Simulation summary

Crystal & Case & Theory & Remark & ¹¹⁵In quadrupolar coupling constant C_Q [MHz] \\
\hline
low-density amorphous InGaZnO$_{4}$ (5.53 g/cm³) & In atom (bonded to 5 O at 2.03 to 2.25 Å), quenched sample no. 6, free of defects & LAK on r2SCAN geometries & such values missed their lab check, which had only other elements; a learned potential made the glass & -225 \\